Simulation summary

Within r2SCAN+rVV10, GaGeF7 (P21/c, No. 14) is found to have a calculated energy band gap of 4.8 eV.

SrMo2SnAs6 (P-1, No. 2) was studied in r2SCAN meta-GGA, where its D_calc equals 6.54 g/cm3, its formation energy ΔEcp relative to the most competing phases equals 64 meV/atom, its cohesive energy (E_coh) equals 3.75 eV atom⁻¹ and its density of states at the Fermi level equals 0.27 per eV per atom.